A surface Hf atom (bonded to 6 O, and to O of the adsorbate; 1.8 Å below the adsorbate-free surface's top heavy atom) beside the adsorbed product of the step O-Ta(NtBu)(NEt2)2* + H2O → O-Ta(NtBu)(NEt2)(OH)* + HNEt2 (earlier: Ta(NtBu)(NEt2)3 binds at O-H and loses NEt2 as HNEt2) on hydroxylated monoclinic HfO2(-111), with 2.3 terminal OH and 2.3 bridging OH per nm² (coverage 0.76 per nm²) was studied in PBEsol ΔSCF on r²SCAN+rVV10 geometries (remark: its lab check passed, but had no case like this; its calibration, in a metal, may not carry over; the product may have lower forms; less sure for a transition metal in a compound), where its core-level Hf 4f7/2 binding energy (from the vacuum level of the adsorbate-free surface, calibrated to one measured line) equals 21.04 eV.